Computed values

transition-state theory with Eckart tunneling on PBE0-D3(BJ)//ωB97X-D3(BJ) predicts that the gas-phase protolysis MoF6 + CH3CH(CH3)OH → Mo(CH3CH(CH3)O)F5 + HF (remark: the same calculation in ωB97M-V missed its lab check on rates) has a log10 of the rate constant in cm³ molecule⁻¹ s⁻¹ (100 °C, high-pressure limit) of -20.9, a log10 of the rate constant in cm³ molecule⁻¹ s⁻¹ (200 °C, high-pressure limit) of -19.8, a log10 of the rate constant in cm³ molecule⁻¹ s⁻¹ (300 °C, high-pressure limit) of -19.0 and a log10 of the rate constant in cm³ molecule⁻¹ s⁻¹ (400 °C, high-pressure limit) of -18.4.
transition-state theory with Eckart tunneling on CCSD(T)//ωB97X-D3(BJ) predicts that the abstraction reaction Al(CH₃)₃ + CH₃ → Al(CH₂)(CH₃)₂ + CH₄ in the gas phase (remark: this method's rates of abstraction were about tenfold off measurements) has a log10 of the rate constant in cm³ molecule⁻¹ s⁻¹ (100 °C, high-pressure limit) of -18.4, a log10 of the rate constant in cm³ molecule⁻¹ s⁻¹ (200 °C, high-pressure limit) of -17.2, a log10 of the rate constant in cm³ molecule⁻¹ s⁻¹ (300 °C, high-pressure limit) of -16.4 and a log10 of the rate constant in cm³ molecule⁻¹ s⁻¹ (400 °C, high-pressure limit) of -15.8.
transition-state theory with Eckart tunneling on ωB97M-V//ωB97X-D3(BJ) gives the gas-phase reaction HN(CH3)2 + SiCl(OSiH3)3 → HCl + Si(OSiH3)3(N(CH3)2) (second reactant: a molecular model of a chloride; surface modeled: silica) (remark: not checked against measurements; overstated, as the saddle lies below the reactants) a log10 of the rate constant in cm³ molecule⁻¹ s⁻¹ (100 °C, high-pressure limit) of -18.3, a log10 of the rate constant in cm³ molecule⁻¹ s⁻¹ (200 °C, high-pressure limit) of -18.0, a log10 of the rate constant in cm³ molecule⁻¹ s⁻¹ (300 °C, high-pressure limit) of -17.7 and a log10 of the rate constant in cm³ molecule⁻¹ s⁻¹ (400 °C, high-pressure limit) of -17.5.
transition-state theory with Eckart tunneling on ωB97M-V//ωB97X-D3(BJ) gives the gas-phase reaction Al(CH3CH(CH3)O)(CH3)2 + Si(OH)2(OSiH3)2 → Al(OSi(OH)(OSiH3)2)(CH3CH(CH3)O)(CH3) + CH4 (second reactant: a molecular model of a geminal silanol; surface modeled: silica) (remark: not checked against measurements; overstated, as the saddle lies below the reactants) a log10 of the rate constant in cm³ molecule⁻¹ s⁻¹ (100 °C, high-pressure limit) of -13.1, a log10 of the rate constant in cm³ molecule⁻¹ s⁻¹ (200 °C, high-pressure limit) of -14.2, a log10 of the rate constant in cm³ molecule⁻¹ s⁻¹ (300 °C, high-pressure limit) of -14.9 and a log10 of the rate constant in cm³ molecule⁻¹ s⁻¹ (400 °C, high-pressure limit) of -15.3.
transition-state theory with Eckart tunneling on ωB97M-V//ωB97X-D3(BJ) (ωB97X-V for some structures) gives the gas-phase reaction MoOF4 + cyclo[OSiH2OSiH2OSiH2OSiH2] → MoO(OSiH2OSiH2OSiH2OSiH2F)F3 (second reactant: a molecular model of a siloxane ring of four Si; surface modeled: silica) (remark: not checked against measurements) a log10 of the rate constant in cm³ molecule⁻¹ s⁻¹ (100 °C, high-pressure limit) of -18.0, a log10 of the rate constant in cm³ molecule⁻¹ s⁻¹ (200 °C, high-pressure limit) of -17.4, a log10 of the rate constant in cm³ molecule⁻¹ s⁻¹ (300 °C, high-pressure limit) of -17.0 and a log10 of the rate constant in cm³ molecule⁻¹ s⁻¹ (400 °C, high-pressure limit) of -16.6.
transition-state theory with Eckart tunneling on r2SCAN-D4//ωB97X-D3(BJ) predicts that the gas-phase silylation Nb((CH3)3CN)(N(CH3)2)3 + SiH4 → Nb((CH3)3CN)(N(CH3)2)2(SiH3) + HN(CH3)2 (remark: not checked against measurements) has a log10 of the rate constant in cm³ molecule⁻¹ s⁻¹ (100 °C, high-pressure limit) of -27.1, a log10 of the rate constant in cm³ molecule⁻¹ s⁻¹ (200 °C, high-pressure limit) of -24.0, a log10 of the rate constant in cm³ molecule⁻¹ s⁻¹ (300 °C, high-pressure limit) of -21.9 and a log10 of the rate constant in cm³ molecule⁻¹ s⁻¹ (400 °C, high-pressure limit) of -20.4.
transition-state theory with Eckart tunneling on PW6B95-D3(BJ)//ωB97X-D3(BJ) predicts that the gas-phase silylation Ru(EtCp)2 + SiH4 → Ru(EtCp)(SiH3) + EtCpH (EtCpH: 1-ethylcyclopentadiene) (remark: not checked against measurements; in ωB97M-V at 300 °C it's limited by the products' separation, so only an upper bound) has a log10 of the rate constant in cm³ molecule⁻¹ s⁻¹ (100 °C, high-pressure limit) of -47.9, a log10 of the rate constant in cm³ molecule⁻¹ s⁻¹ (200 °C, high-pressure limit) of -38.9, a log10 of the rate constant in cm³ molecule⁻¹ s⁻¹ (300 °C, high-pressure limit) of -33.1 and a log10 of the rate constant in cm³ molecule⁻¹ s⁻¹ (400 °C, high-pressure limit) of -29.0.
transition-state theory with Eckart tunneling on ωB97M-V//ωB97X-D3(BJ) (ωB97X-V for some structures) gives the metathesis reaction MoOF₄ + Si₂H₆ → MoH(O)F₃ + SiH₃SiH₂F in the gas phase (remark: not checked against measurements) a log10 of the rate constant in cm³ molecule⁻¹ s⁻¹ (100 °C, high-pressure limit) of -25.2, a log10 of the rate constant in cm³ molecule⁻¹ s⁻¹ (200 °C, high-pressure limit) of -22.8, a log10 of the rate constant in cm³ molecule⁻¹ s⁻¹ (300 °C, high-pressure limit) of -21.2 and a log10 of the rate constant in cm³ molecule⁻¹ s⁻¹ (400 °C, high-pressure limit) of -20.1.